Simulation summary

Calculations on a Cu-for-B substitution in c-boron nitride (charge 0, spin 1, about C2v symmetry, nucleus: Cu with 4 N at 1.79 to 1.82 Å, part of the defect and with the most spin) with PBEsol on HSE06 geometries (remark: transition-metal guests' couplings missed their lab check; the orbital term is left out, and may be large) yield an axial hyperfine parameter b of copper-63 (A∥ = a_iso + 2b) of 46.3 MHz.